DFT results

When EtNH2 adsorbed on bare Ir(111) (coverage 0.98 per nm², intact) is calculated with r2SCAN+rVV10, the deformation energy of the surface is 0.07 eV, the E_def(adsorbate) is 0.03 eV, the adsorbate-surface interaction energy E_int at the adsorbed geometry is -1.83 eV and the E_c^nl contribution to E_ads is -0.35 eV. When N2H4 adsorbed on the β-Si3N4(0001) surface bearing 6.0 F and 6.0 NH groups per nm² (non-dissociative adsorption, θ = 0.67 nm⁻²) is calculated with r2SCAN+rVV10, the deformation energy of the surface is 0.14 eV, the E_def(adsorbate) is 0.01 eV, the adsorbate-surface interaction energy E_int at the adsorbed geometry is -0.72 eV, the E_c^nl contribution to E_ads is -0.20 eV, the ΔZPE of adsorption is 0.08 eV and the top harmonic vibrational wavenumber of the adsorbate is 3570 cm⁻¹.